Computed values

When a nanosheet of AgPbI3 (Cmc21) (1 layer) is calculated with r2SCAN+D3(BJ), the valence band maximum below the vacuum level is 6.42 eV.

We ran DFT-LDA on a nanosheet of CoSbS3 (C2/m) (2 layers) and found that its valence band maximum below the vacuum level is 5.31 eV.

When the (001) surface of Na4TlI5 (Immm) (11.5 Å film) is calculated with HSE, the valence band maximum below the vacuum level is 5.56 eV.

We ran r²SCAN on the (101) face of Rb2NiBr4Cl2 (I4/mmm) (5.8 Å film) and found that its valence band maximum below the vacuum level is 6.25 eV.

We ran HSE on the (010) surface of Ba2Si (Pnma) (7.9 Å film) (remark: doubtful) and found that its valence band maximum below the vacuum level is 2.32 eV.

We ran rev-vdW-DF2 on a nanosheet of LiO2Cl (P42/ncm) (2 layers) and found that its valence band maximum below the vacuum level is 5.01 eV.

When the (010) face of LiLa2SbO6 (P21/c) (11.5 Å film) is calculated with optPBE-vdW, the valence band maximum below the vacuum level is 5.91 eV.

When the (010) surface of K2BaCd2Te4 (C2/m) (4.6 Å film) is calculated with HSE, the valence band maximum below the vacuum level is 4.98 eV.

When a nanosheet of ordered Sb2S0.5Te2.5 (Cm) (3 layers) is calculated with r2SCAN+D4 (remark: doubtful), the valence band maximum below the vacuum level is 4.41 eV.

We ran TASK on the (110) surface of FrGaSSe (P-1) (10.6 Å film) and found that its valence band maximum below the vacuum level is 5.13 eV.

When the (110) face of Ti2RuNiSb2 (I-42d) (10.6 Å film) is calculated with r²SCAN, the valence band maximum below the vacuum level is 4.30 eV.

We ran r²SCAN on the (010) surface of In2AlNP2 (Imm2) (5.9 Å film) and found that its valence band maximum below the vacuum level is 4.46 eV.

When the (11-20) face of NaBeP (P-6m2) (14.6 Å film) is calculated with r²SCAN, the valence band maximum below the vacuum level is 4.10 eV.

We ran HSE on the (001) face of Sr2Sn (Pnma) (10.0 Å film) and found that its valence band maximum below the vacuum level is 2.69 eV.

We ran HSE on the (001) face of PbSnSe2 (P4/nmm) (12.1 Å film) and found that its valence band maximum below the vacuum level is 4.01 eV.

When the (11-20) face of PbGeTeO6 (P312) (7.7 Å film) is calculated with r²SCAN, the valence band maximum below the vacuum level is 7.43 eV.

When the (010) surface of Cs2NaVO4 (P21/m) (12.3 Å film) is calculated with HSE, the valence band maximum below the vacuum level is 5.95 eV.

When As substituting for S (site 3 of 3) in a sheet of In2S3 (1 in 12) is calculated with HSE (remark: doubtful), the valence band maximum below the vacuum level is 6.58 eV.

When the (110) face of AgAlO2 (I-42d) (7.0 Å film) is calculated with r²SCAN, the valence band maximum below the vacuum level is 6.09 eV.

When the (010) surface of TiGa2F8 (C2/m) (10.3 Å film) is calculated with HISS+SOC, the valence band maximum below the vacuum level is 7.94 eV.

When the (010) face of laurionite-type SrHOI (8.4 Å film) is calculated with HSE12+SOC, the valence band maximum below the vacuum level is 5.94 eV.

When a sheet of Ga6Te4SeS (Cm) (1 layer) is calculated with rVV10 (remark: doubtful), the valence band maximum below the vacuum level is 5.46 eV.

When the (001) face of ZrSi2O6 (C2/c) (5.1 Å film) is calculated with r²SCAN, the valence band maximum below the vacuum level is 7.42 eV.

We ran GGA-PBEsol on the (11-20) face of ZnO (R3m) (9.7 Å film) and found that its valence band maximum below the vacuum level is 6.08 eV. In experiments on ZnO (P63mc), the ionisation energy is 7.82 eV (photoemission threshold).